Calculated properties

Formula  Symmetry  Theory  Remark  Electron effective mass [m_e]
InGaSeTe  P3m1  r²SCAN+D3(BJ)  -  0.13
cubic LiScRhSb  F-43m, cubic  LDA  -  0.54
cubic RbKNaBi  F-43m, cubic  r2SCAN  -  0.08
rhombohedral LiYSe2  R3m, rhombohedral  SG4  -  0.57
trigonal NaCaLaH6  P3, trigonal  r2SCAN  doubtful  1.29
monoclinic MgAg2SiSSe3  Cm, monoclinic  MS2  -  0.18
orthorhombic PbHg4Te5  Imm2, orthorhombic  r²SCAN+rVV10  doubtful  0.50
rhombohedral ordered Zn0.6Hg0.4Te  R3m, rhombohedral  HSE06  -  0.07
trigonal ordered BeHg0.5Zn0.5Se2  P3m1, trigonal  MGGAC  -  0.24
tetragonal Cs2TeF4Br2  I4/mmm, tetragonal  TASK  doubtful  1.09
monoclinic ordered Ca2PCl0.5Br0.5  P2/m, monoclinic  WC  doubtful  0.47
triclinic PbHfSe3  P-1, triclinic  r2SCAN  -  0.35
rhombohedral CrAlF6  R-3, rhombohedral  r2SCAN  -  3.73
Cs2Na2SeIBr  I4mm  LDA  -  0.34
trigonal ordered AlP0.875As0.125  P3m1, trigonal  LDA  -  0.33
cubic Sr2TiGeO6  Fm-3m, cubic  SOGGA  doubtful  1.41
BaSnSeTe  Pmm2  LAK  -  0.40
Li2YLuSeS3  Pm  AM05  doubtful  0.43
trigonal Hf3SSe5  P31m, trigonal  r²SCAN+D3(BJ)  -  0.51
cubic ZrRhAs  F-43m, cubic  LDA  -  0.93
rhombohedral CdB2SiO6  R-3, rhombohedral  PBEsol  -  0.57
Sr2CdPbS4  P2/m  PBEsol  -  0.26
cubic CsRbKSb  F-43m, cubic  HSE06  -  0.15
tetragonal AuGaS2  I-42d, tetragonal  HSEsol  -  0.12
monoclinic ordered ZrSe0.75S1.25  Cm, monoclinic  LDA  -  0.54
monoclinic ScInSe3  P21/m, monoclinic  rev-vdW-DF2  -  0.20
BaPbSnO4  Cmcm  r2SCAN  -  0.47
TlCu3O2  P-3m1  PBEsol  doubtful: it relaxed to a cell whose proportions differ from the given one's by over 8%  0.40
MgYNO  P4/mmm  LDA  -  0.23
monoclinic ScYAl2N4  P2/m, monoclinic  r2SCAN  -  0.37
rhombohedral Ag2HfWO6  R-3, rhombohedral  PBEsol  -  0.49
monoclinic Cd3HgZn2Se6  Cm, monoclinic  r2SCAN  -  0.08